Simulation summary

## AuLaPdSn$_{2}$ in P4/nmm, #129, (100) facet, 4.6-Å-thick slab
HSE12 results
density of states within about 0.2 eV of the Fermi level: 0.470 states/eV per atom

## As$_{2}$LaNiRu in P4/nmm, #129, (100) facet, 4.2-Å-thick slab
GGA-PBEsol results
density of states within about 0.2 eV of the Fermi level: 0.922 states/eV per atom

## Au$_{2}$BiSr$_{2}$ in Cmmm, #65, (110) facet, 13.5-Å-thick slab
mTASK results
density of states within about 0.2 eV of the Fermi level: 0.242 states/eV per atom

## Ag$_{2}$Al$_{3}$ in R$\bar{3}$m, #166, (10$\bar{1}$1) facet, 7.6-Å-thick slab
WC results
density of states within about 0.2 eV of the Fermi level: 0.345 states/eV per atom

## Ag$_{3}$MgZn$_{3}$, (0001) film, ~9 Å thick, indexed on the ordered crystal's axes, outermost Ag replaced by Hg
GGA-PBEsol results
density of states within about 0.2 eV of the Fermi level: 0.329 states/eV per atom

## Hf$_{2}$N$_{3}$V in P$\bar{3}$m1, #164, (10$\bar{1}$0) facet, 8.1-Å-thick slab
GGA-PBEsol results
remark: doubtful
density of states within about 0.2 eV of the Fermi level: 0.492 states/eV per atom

## RuTaZr, (110) film, thickness ≈ 11 Å, Rh substituted for the outermost Ru
HSE results
density of states within about 0.2 eV of the Fermi level: 0.522 states/eV per atom

## Ga$_{4}$Ir$_{2}$Sc in R$\bar{3}$m, #166, (0001) facet, 20.7-Å-thick slab
LDA results
density of states within about 0.2 eV of the Fermi level: 0.507 states/eV per atom